Simulation summary

r²SCAN run on InTe (space group Fm-3m), S substituting for Te, 1 in 16 finished: average DOS within approximately ±0.4 eV of the Fermi level = 0.428 states/eV per atom
r2SCAN+D3(BJ) run on La3Y2Se6 (space group C2/m), Te substituting for Se (next to 3 Y), 1 in 18 finished: average DOS within approximately ±0.4 eV of the Fermi level = 0.333 states/eV per atom
mBEEF run on Ti3MoC4 (space group R-3m) finished: average DOS within approximately ±0.4 eV of the Fermi level = 0.275 states/eV per atom
vdW-DF-cx run on YbZn2As2 (space group P-3m1), neutral vacancy on the Yb sublattice, 30-atom cell (remark: doubtful) finished: average DOS within approximately ±0.4 eV of the Fermi level = 0.243 states/eV per atom
BEEF-vdW run on Rh4Sn5 (space group Fmmm), neutral Sn-on-Rh antisite (site 3 of 3), 36-atom cell finished: average DOS within approximately ±0.4 eV of the Fermi level = 0.397 states/eV per atom
GGA-PBEsol run on MnPt4Co5 (space group P4/m) finished: average DOS within approximately ±0.4 eV of the Fermi level = 1.365 states/eV per atom, electron spin polarization in an energy window around EF = -37.18 %, maximum atom-resolved spin moment = 3.100 μ_B
r²SCAN run on BaMg2Ag4 (space group I4/mmm), Ca substituting for Mg, 1 in 8 finished: average DOS within approximately ±0.4 eV of the Fermi level = 0.377 states/eV per atom
HISS run on TiMoSiGe (space group Pmm2), As substituting for Ge, 1 in 8 finished: average DOS within approximately ±0.4 eV of the Fermi level = 0.414 states/eV per atom
optPBE-vdW run on La3Zn8In3 (space group C2/m) finished: average DOS within approximately ±0.4 eV of the Fermi level = 0.548 states/eV per atom
r²SCAN run on GaAlNAs (space group P2221) finished: average DOS within approximately ±0.4 eV of the Fermi level = 0.144 states/eV per atom
GGA-PBEsol run on Sr2PdCu3Sn4 (space group P-4m2), neutral vacancy on the Cu sublattice (4-fold site), 30-atom cell finished: average DOS within approximately ±0.4 eV of the Fermi level = 0.464 states/eV per atom
HISS run on ScCoC2 (space group P4/nmm) finished: average DOS within approximately ±0.4 eV of the Fermi level = 0.107 states/eV per atom